Calculated properties

Al2GaBNP3 (Amm2, #38), C at the N position (C(N)), 1 in 4
functional: PBEsol+D3
theoretical HOMO-LUMO gap: 0.000 eV

Cu2GeSe3 (Cc), neutral Cu vacancy (site 1 of 2), 36-atom cell
functional: r2SCAN+D3(BJ)
theoretical HOMO-LUMO gap: 0.000 eV